First-principles data

Formula	System	Theory	Remark	Energy change from the isolated neutral dangling bond and gaseous HF to the initial state [eV]
Si dangling bond back-bonded to three O atoms near the Si(001)/SiO2 interface, model 4	3.3 Å into the amorphous SiO2 from interface 1, total charge 0, reaction: Si• + HF → Si-F + H	r2SCAN	one path at one site in one model; the released atom ends up bonded, not free; the reactants have a lower arrangement; not checked against measurements	-0.08